Simulation summary

Formula	Theory	Result
pseudomorphic Ir overlayer on Ta(110)	r2SCAN+rVV10	lower principal misfit strain (positive if stretched) (against its own fcc (111)) -0.8 %; higher principal misfit strain (positive if stretched) (against its own fcc (111)) 21.5 %; coherency strain relative to bcc (110) with the same volume per atom (tensile positive) 8.3 %
pseudomorphic Ta film on TiN(111), with the next N layer fully replaced by O	r2SCAN+rVV10	lower principal lattice-mismatch strain referenced to the film material's bcc (110) plane (positive in tension) -9.3 %; maximum in-plane principal strain of the pseudomorphic layer relative to its own bcc (110) (positive if stretched) 11.1 %; in-plane misfit strain with respect to fcc (111) of the same atomic volume (positive in tension) 1.8 %
pseudomorphic V on monolayer h-BN	r2SCAN+rVV10	lower principal lattice-mismatch strain referenced to the film material's bcc (110) plane (positive in tension) -16.0 %; maximum in-plane principal strain of the pseudomorphic layer relative to its own bcc (110) (positive if stretched) 2.9 %; in-plane misfit strain with respect to fcc (111) of the same atomic volume (positive in tension) -5.7 %
pseudomorphic Mo on monolayer MoS2	r2SCAN+rVV10	lower principal lattice-mismatch strain referenced to the film material's bcc (110) plane (positive in tension) 0.9 %; maximum in-plane principal strain of the pseudomorphic layer relative to its own bcc (110) (positive if stretched) 23.6 %; in-plane misfit strain with respect to fcc (111) of the same atomic volume (positive in tension) 13.3 %